At the r2SCAN level, a substitutional N impurity at the O site next to a substitutional Ga impurity at the In site in cubic In2O3 (charge +1, on the In site with 6 O at 2.13 to 2.23 Å) (remark: such values missed their lab check) shows an initial-state O 1s binding-energy shift from the perfect crystal (one atom 3.9 Å from the defect's centre) of 0.26 eV, an initial-state O 1s binding-energy shift from the perfect crystal (one atom 4.3 Å from the defect's centre) of 0.59 eV and an initial-state O 1s binding-energy shift from the perfect crystal (one atom 4.5 Å from the defect's centre) of 0.53 eV.